* Sr2Sc2O5 [No. 12], (100) surface plane: r²SCAN surface energy 0.83 J/m²
* Tb3Au3Ga8 [Immm], (130) surface: r²SCAN surface energy 0.98 J/m²
* Ta2AlC MAX phase, (20-21) surface plane: r²SCAN surface energy 2.41 J/m²
* CaGaAlSe4 [No. 125], (100) surface plane: r2SCAN+rVV10 surface energy 0.35 J/m²
* Y3Pd [No. 62], (110) surface plane: r²SCAN surface energy 1.12 J/m²
* Nd2MgZrO6 [No. 14], (111) surface plane: r²SCAN surface energy 1.34 J/m²
* Nb4GaC2 [No. 194], (10-11) surface plane: r²SCAN surface energy 2.48 J/m²
* Co2GaGe2 [P-3m1], (01-11) surface, no spin: r²SCAN surface energy 1.25 J/m²
* cubic SnTe, (110) surface plane: r2SCAN+rVV10 surface energy 0.41 J/m²
* YNi4Ge2 [P42/mnm], (221) surface, no spin: r²SCAN surface energy 1.61 J/m²
* CuIn2PSe2 [No. 119], (001) surface plane: r²SCAN surface energy 0.25 J/m²
* Ag2PbTeS2 [No. 44], (130) surface plane: r2SCAN+rVV10 surface energy 0.40 J/m²
* CdInAsS [R3m], (11-20) surface: r²SCAN surface energy 0.49 J/m²
* Y5Sb3 [P63/mcm], (11-22) surface: PBEsol surface energy 1.07 J/m²
* Ti3SnC [Cmcm], (011) surface: r²SCAN surface energy 1.85 J/m²
* CdGa4Bi4S [No. 160], (11-23) surface plane: r²SCAN surface energy 0.46 J/m²